Simulation summary

We ran r2SCAN+rVV10 on wurtzite Al₀.₆₇Sc₀.₃₃N:Zn (6.25% of cation sites) with compensating N vacancies (2.08% of N sites) (zero pressure, single Al₂₉Sc₁₆Zn₃N₄₇ SQS realization, uniform (no nucleation or domain walls) switching through the layered hexagonal structure) (remark: this method missed its lab check; real films switch at far lower fields) and found that its intrinsic switching field from the maximum slope of the energy path, forward is 12.7 MV/cm and its backward intrinsic coercive field (maximum-slope estimate from the switching path) is 11.2 MV/cm.
We ran r2SCAN+rVV10 on Hf₀.₅Zr₀.₅O₂ (polar orthorhombic, No. 29) doped with Ga and Ta on 6.25% and 6.25% of the cation sites respectively (stress-free, single Hf₁₄Zr₁₄Ga₂Ta₂O₆₄ special quasirandom structure, collective polarization reversal through the nonpolar tetragonal intermediate) (remark: this method missed its lab check; real films switch at far lower fields) and found that its intrinsic switching field from the maximum slope of the energy path, forward is 9.1 MV/cm and its backward intrinsic coercive field (maximum-slope estimate from the switching path) is 10.5 MV/cm.
We ran r2SCAN on Ge-alloyed polar Pca2₁ Hf₀.₂₅Zr₀.₇₅O₂ with Ge on 6.25% of cation sites (stress-free, single Zr₂₃Hf₇Ge₂O₆₄ special quasirandom structure, collective polarization reversal through the nonpolar tetragonal intermediate) (remark: the same calculation in r2SCAN+rVV10 missed its lab check; real films switch at far lower fields) and found that its intrinsic switching field from the maximum slope of the energy path, forward is 7.3 MV/cm and its backward intrinsic coercive field (maximum-slope estimate from the switching path) is 5.7 MV/cm.
We ran r2SCAN+rVV10 on polar orthorhombic (Pca21) ZrO2 with Sb on 6.25% of the cation sites and compensating vacancies on 1.56% of the O sites (stress-free, one quasi-random Zr30Sb2O63 cell, uniform polarization reversal with the polar and spacer layers swapping roles) (remark: this method missed its lab check; real films switch at far lower fields) and found that its intrinsic switching field from the maximum slope of the energy path, forward is 11.9 MV/cm and its backward intrinsic coercive field (maximum-slope estimate from the switching path) is 8.1 MV/cm.
We ran r2SCAN on polar orthorhombic (Pca21) HfO2 with V on 3.12% of the cation sites and N on 1.56% of the anion sites (stress-free, one quasi-random Hf31VO63N cell, uniform polarization reversal through the tetragonal structure) (remark: the same calculation in r2SCAN+rVV10 missed its lab check; the tetragonal structure is distorted; real films switch at far lower fields) and found that its intrinsic switching field from the maximum slope of the energy path, forward is 19.1 MV/cm and its backward intrinsic coercive field (maximum-slope estimate from the switching path) is 19.7 MV/cm.
When Pca2₁ ZrO₂ with 6.25% Gd on cation sites, compensated by vacancies on 1.56% of O sites ((001) film, +1% biaxial strain, Zr₃₀Gd₂O₆₃ SQS cell, homogeneous polarization switching via Pbcm with O crossing the cation planes) is calculated with r2SCAN (remark: the same calculation in r2SCAN+rVV10 missed its lab check; real films switch at far lower fields), the intrinsic switching field from the maximum slope of the energy path, forward is 16.3 MV/cm and the backward intrinsic coercive field (maximum-slope estimate from the switching path) is 15.0 MV/cm.
We ran r2SCAN+rVV10 on AlN (wurtzite), Sc content 50% of cation sites (Al₂₄Sc₂₄N₄₈ SQS (one configuration), (0001) film strained biaxially by +2%, homogeneous +P to -P or reverse switching through the layered hexagonal structure) (remark: this method missed its lab check; real films switch at far lower fields) and found that its intrinsic switching field from the maximum slope of the energy path, forward is 3.0 MV/cm and its backward intrinsic coercive field (maximum-slope estimate from the switching path) is 2.7 MV/cm.
When Pca2₁ ZrO₂ with 18.8% Bi on cation sites, compensated by vacancies on 4.69% of O sites (0 GPa, one Zr₂₆Bi₆O₆₁ quasirandom supercell, spatially uniform +P to −P switching, cross-plane oxygen motion through Pbcm) is calculated with LDA (remark: the same calculation in r2SCAN+rVV10 missed its lab check; a more distorted form of the stress-free polar phase is lower; real films switch at far lower fields), the intrinsic switching field from the maximum slope of the energy path, forward is 17.1 MV/cm and the backward intrinsic coercive field (maximum-slope estimate from the switching path) is 11.5 MV/cm.